DFT results

[r²SCAN+rVV10] Tl2SbBr5 (C2): 4p orbital population per Br atom (occupied states) = 5.3, centre of gravity of the occupied Br 4p states with respect to the top of the valence band = -2.00 eV
[r²SCAN] strontium palladium gallium silicide (Sr2Pd4Ga3Si) (#115): 3p orbital population per Si atom (occupied states) = 3.0, occupied Si 3p band centre relative to EF = -2.90 eV
[r²SCAN] Ca-Rh-Pd compound Ca5RhPd4 (#123): 4d orbital population per Rh atom (occupied states) = 8.9, occupied Rh 4d band centre relative to EF = -1.52 eV, 4d orbital population per Pd atom (occupied states) = 9.7, occupied Pd 4d band centre relative to EF = -2.73 eV
[r²SCAN+rVV10] lithium mercury chloride (Li2HgCl4) (#111): 5d orbital population per Hg atom (occupied states) = 10, centre of gravity of the occupied Hg 5d states with respect to the top of the valence band = -4.90 eV, 3p orbital population per Cl atom (occupied states) = 5.7, centre of gravity of the occupied Cl 3p states with respect to the top of the valence band = -1.21 eV